Computed values

crystal  space group  functional  remark  result
Mo3S6Se2W  P3m1, No. 156  DFT (r2SCAN)  signs depend on the cell's orientation  nonlinear optical coefficient d22 -8.63 pm/V; nonlinear optical coefficient d33 1.67 pm/V; nonlinear optical coefficient d31 1.39 pm/V
B4C  Cm  DFT (r2SCAN)  signs depend on the cell's orientation  nonlinear optical coefficient d33 -2.55 pm/V; nonlinear optical coefficient d11 -1.68 pm/V; nonlinear optical coefficient d13 0.44 pm/V; nonlinear optical coefficient d32 -0.25 pm/V; nonlinear optical coefficient d12 0.24 pm/V; nonlinear optical coefficient d31 -0.20 pm/V
beta-silicon carbide  -  DFT (r2SCAN)  signs depend on the cell's orientation  nonlinear optical coefficient d14 9.47 pm/V
AlGaP2S8  P222, No. 16  DFT (r2SCAN)  signs depend on the cell's orientation  nonlinear optical coefficient d14 -0.65 pm/V
BaMgF4 (barium magnesium fluoride)  Cmc2_1, No. 36  DFT (r2SCAN)  signs depend on the cell's orientation  nonlinear optical coefficient d31 -0.06 pm/V; nonlinear optical coefficient d32 0.01 pm/V; nonlinear optical coefficient d33 0.01 pm/V
3R-WSe2  R3m  DFT (r2SCAN)  signs depend on the cell's orientation  nonlinear optical coefficient d22 -19.8 pm/V; nonlinear optical coefficient d33 -11.7 pm/V; nonlinear optical coefficient d31 -2.96 pm/V
As4Mg2SiSn  I-4, No. 82  DFT (r2SCAN)  signs depend on the cell's orientation  nonlinear optical coefficient d14 -77.9 pm/V; nonlinear optical coefficient d31 -17.7 pm/V
MgTiSiO5  Cc  DFT (r2SCAN)  signs depend on the cell's orientation  nonlinear optical coefficient d33 9.94 pm/V; nonlinear optical coefficient d13 -3.94 pm/V; nonlinear optical coefficient d31 3.33 pm/V; nonlinear optical coefficient d12 0.95 pm/V; nonlinear optical coefficient d32 0.84 pm/V; nonlinear optical coefficient d11 -0.59 pm/V
CaHfS6Sc2  R3, No. 146  DFT (r2SCAN)  signs depend on the cell's orientation  nonlinear optical coefficient d11 10.2 pm/V; nonlinear optical coefficient d31 8.23 pm/V; nonlinear optical coefficient d22 2.10 pm/V; nonlinear optical coefficient d33 1.50 pm/V
CuDy3GeS7  P6_3, No. 173  DFT (r2SCAN)  signs depend on the cell's orientation  nonlinear optical coefficient d31 -3.82 pm/V; nonlinear optical coefficient d33 -3.10 pm/V
N3Sr2Ta  Cmc2_1, No. 36  DFT (r2SCAN)  signs depend on the cell's orientation  nonlinear optical coefficient d33 -11.1 pm/V; nonlinear optical coefficient d32 5.12 pm/V; nonlinear optical coefficient d31 2.04 pm/V
N12P6SeZn4  I-43m, No. 217  DFT (r2SCAN)  signs depend on the cell's orientation  nonlinear optical coefficient d14 3.07 pm/V